Calculated properties

Calculations on RhPdZnGa (110) [P4mm, tetragonal] (8.6 Å thick film) with hybrid DFT (HSE06) yield a density of states N(E) averaged over approximately EF ± 0.2 eV of 0.264 states/eV per atom.